When CoTi(SO4)3 in Cc, No. 9 is calculated with r2SCAN+U, the me* (DOS) is 10 mₑ, the electron effective density of states (Nc) at room temperature is 8.4e+20 per cm³, the energy separation to the next conduction band of the same spin is 0.00 eV, the hole mass is 43 mₑ, the valence-band density-of-states effective mass is 16 mₑ and the effective density of states for holes at room temperature is 1.7e+21 per cm³. When Hf3O3N2 in Cmc21, No. 36 is calculated with r2SCAN, the me* (DOS) is 2.9 mₑ, the electron effective density of states (Nc) at room temperature is 1.2e+20 per cm³, the energy difference between the first and second conduction bands is 0.00 eV, the hole mass is 2.5 mₑ, the valence-band density-of-states effective mass is 5.7 mₑ and the effective density of states for holes at room temperature is 3.4e+20 per cm³. When KBrCl6 in C2/m is calculated with r2SCAN+rVV10, the me* (DOS) is 3.5 mₑ, the electron effective density of states (Nc) at room temperature is 1.6e+20 per cm³, the energy difference between the first and second conduction bands is 0.12 eV, the hole mass is 2.1 mₑ, the valence-band density-of-states effective mass is 4.1 mₑ and the effective density of states for holes at room temperature is 2.1e+20 per cm³. We ran r2SCAN on NpSeF in P-6m2, No. 187 and found that its me* (DOS) is 0.39 mₑ, its electron effective density of states (Nc) at room temperature is 6.1e+18 per cm³, its energy separation to the next conduction band of the same spin is 0.63 eV, its hole mass is 2.1 mₑ, its valence-band density-of-states effective mass is 5.8 mₑ and its effective density of states for holes at room temperature is 3.5e+20 per cm³. When LiPuSe2 in R-3m, No. 166 is calculated with r2SCAN, the me* (DOS) is 20 mₑ, the electron effective density of states (Nc) at room temperature is 2.2e+21 per cm³, the energy separation to the next conduction band of the same spin is 0.00 eV, the E_CBM(opposite spin) − E_CBM is 1.13 eV, the hole mass is 0.52 mₑ and the valence-band density-of-states effective mass is 0.53 mₑ. When FeP4 in C2/c, No. 15 is calculated with r2SCAN, the me* (DOS) is 2.1 mₑ, the electron effective density of states (Nc) at room temperature is 7.8e+19 per cm³, the energy difference between the first and second conduction bands is 0.02 eV, the hole mass is 0.55 mₑ, the valence-band density-of-states effective mass is 2.0 mₑ and the effective density of states for holes at room temperature is 7e+19 per cm³. When Ba4SnS5 in I4 is calculated with r2SCAN+rVV10, the me* (DOS) is 0.60 mₑ, the electron effective density of states (Nc) at room temperature is 1.2e+19 per cm³, the energy difference between the first and second conduction bands is 0.40 eV, the hole mass is 1.3 mₑ, the valence-band density-of-states effective mass is 6.4 mₑ and the effective density of states for holes at room temperature is 4.1e+20 per cm³. When IrF6 in Pnma is calculated with r2SCAN+rVV10, the me* (DOS) is 24 mₑ, the electron effective density of states (Nc) at room temperature is 3e+21 per cm³, the energy separation to the next conduction band of the same spin is 0.00 eV, the hole mass is 29 mₑ, the valence-band density-of-states effective mass is 16 mₑ and the effective density of states for holes at room temperature is 1.7e+21 per cm³. When CsRb2CdBr5 in I4/mcm, No. 140 is calculated with r2SCAN+rVV10, the me* (DOS) is 0.47 mₑ, the electron effective density of states (Nc) at room temperature is 8.1e+18 per cm³, the energy difference between the first and second conduction bands is 0.95 eV, the hole mass is 4.7 mₑ, the valence-band density-of-states effective mass is 3.8 mₑ and the effective density of states for holes at room temperature is 1.8e+20 per cm³. We ran r2SCAN+rVV10 on C6H4CaN2O5 in P21/c, No. 14 and found that its me* (DOS) is 2.6 mₑ, its electron effective density of states (Nc) at room temperature is 1.1e+20 per cm³, its energy difference between the first and second conduction bands is 0.00 eV, its hole mass is 7.1 mₑ, its valence-band density-of-states effective mass is 6.5 mₑ and its effective density of states for holes at room temperature is 4.1e+20 per cm³. When Ag(BF4)2 in C2/m, No. 12 is calculated with r2SCAN+rVV10, the me* (DOS) is 15 mₑ, the electron effective density of states (Nc) at room temperature is 1.5e+21 per cm³, the valence-band density-of-states effective mass is 21 mₑ, the effective density of states for holes at room temperature is 2.5e+21 per cm³ and the energy separation to the next valence band of the same spin is 0.25 eV. When C10H6Br2 in Pnma, No. 62 is calculated with r2SCAN+rVV10, the me* (DOS) is 4.4 mₑ, the electron effective density of states (Nc) at room temperature is 2.3e+20 per cm³, the energy difference between the first and second conduction bands is 0.00 eV, the hole mass is 5.5 mₑ, the valence-band density-of-states effective mass is 4.5 mₑ and the effective density of states for holes at room temperature is 2.4e+20 per cm³. We ran r2SCAN+rVV10 on ZrICl2 in Cmcm, No. 63 and found that its me* (DOS) is 2.6 mₑ, its electron effective density of states (Nc) at room temperature is 1e+20 per cm³, its energy separation to the next conduction band of the same spin is 0.13 eV, its hole mass is 0.18 mₑ, its valence-band density-of-states effective mass is 3.4 mₑ and its effective density of states for holes at room temperature is 1.6e+20 per cm³. When C5H6O4Zn in P2/c is calculated with r2SCAN+rVV10, the me* (DOS) is 3.9 mₑ, the electron effective density of states (Nc) at room temperature is 1.9e+20 per cm³, the energy difference between the first and second conduction bands is 0.00 eV, the hole mass is 6.8 mₑ, the valence-band density-of-states effective mass is 6.1 mₑ and the effective density of states for holes at room temperature is 3.8e+20 per cm³. We ran r2SCAN+U+rVV10 on KCaNiCl6 in C2, No. 5 and found that its me* (DOS) is 14 mₑ, its electron effective density of states (Nc) at room temperature is 1.4e+21 per cm³, its energy separation to the next conduction band of the same spin is 1.71 eV, its hole mass is 28 mₑ, its valence-band density-of-states effective mass is 16 mₑ and its effective density of states for holes at room temperature is 1.6e+21 per cm³. When Sc2TeS2 in Immm, No. 71 is calculated with r2SCAN+rVV10, the me* (DOS) is 1.1 mₑ, the electron effective density of states (Nc) at room temperature is 2.9e+19 per cm³, the energy difference between the first and second conduction bands is 0.42 eV, the hole mass is 0.31 mₑ, the valence-band density-of-states effective mass is 0.39 mₑ and the effective density of states for holes at room temperature is 6.1e+18 per cm³. When Hg2VO3(PO4) in Cm, No. 8 is calculated with r2SCAN, the me* (DOS) is 1.5 mₑ, the electron effective density of states (Nc) at room temperature is 4.7e+19 per cm³, the energy difference between the first and second conduction bands is 0.04 eV, the hole mass is 1.4 mₑ, the valence-band density-of-states effective mass is 1.9 mₑ and the effective density of states for holes at room temperature is 6.8e+19 per cm³. When Nd4N2Te3 in Pnma, No. 62 is calculated with r2SCAN+rVV10, the me* (DOS) is 1.4 mₑ, the electron effective density of states (Nc) at room temperature is 4.3e+19 per cm³, the energy difference between the first and second conduction bands is 0.00 eV, the hole mass is 0.59 mₑ, the valence-band density-of-states effective mass is 1.2 mₑ and the effective density of states for holes at room temperature is 3.2e+19 per cm³. When K2CoSiO4 in Pca21 is calculated with r2SCAN+U, the me* (DOS) is 0.56 mₑ, the electron effective density of states (Nc) at room temperature is 1e+19 per cm³, the energy separation to the next conduction band of the same spin is 0.18 eV, the hole mass is 30 mₑ, the valence-band density-of-states effective mass is 16 mₑ and the effective density of states for holes at room temperature is 1.7e+21 per cm³. We ran r2SCAN+rVV10 on CuSeO3 in P21/c, No. 14 and found that its me* (DOS) is 25 mₑ, its electron effective density of states (Nc) at room temperature is 3.1e+21 per cm³, its energy separation to the next conduction band of the same spin is 0.00 eV, its hole mass is 8.5 mₑ, its valence-band density-of-states effective mass is 9.1 mₑ and its effective density of states for holes at room temperature is 6.9e+20 per cm³. When Hf2ON2 in P1, No. 1 is calculated with r2SCAN, the me* (DOS) is 0.72 mₑ, the electron effective density of states (Nc) at room temperature is 1.5e+19 per cm³, the energy difference between the first and second conduction bands is 0.63 eV, the hole mass is 1.9 mₑ, the valence-band density-of-states effective mass is 2.3 mₑ and the effective density of states for holes at room temperature is 9e+19 per cm³. We ran r2SCAN on Sr2PdHfO6 in P21/c, No. 14 and found that its me* (DOS) is 2.5 mₑ, its electron effective density of states (Nc) at room temperature is 1e+20 per cm³, its energy difference between the first and second conduction bands is 0.00 eV, its hole mass is 3.8 mₑ, its valence-band density-of-states effective mass is 9.2 mₑ and its effective density of states for holes at room temperature is 7e+20 per cm³. When C24H32FeN2O10 in P-1, No. 2 is calculated with r2SCAN+rVV10, the me* (DOS) is 2.1 mₑ, the electron effective density of states (Nc) at room temperature is 7.9e+19 per cm³, the energy separation to the next conduction band of the same spin is 0.24 eV, the E_CBM(opposite spin) − E_CBM is 0.07 eV, the hole mass is 21 mₑ and the valence-band density-of-states effective mass is 7.5 mₑ. When Rb2Zn3S4 in Ibam, No. 72 is calculated with r2SCAN, the me* (DOS) is 0.27 mₑ, the electron effective density of states (Nc) at room temperature is 3.6e+18 per cm³, the energy difference between the first and second conduction bands is 0.73 eV, the hole mass is 2.3 mₑ, the valence-band density-of-states effective mass is 4.6 mₑ and the effective density of states for holes at room temperature is 2.5e+20 per cm³.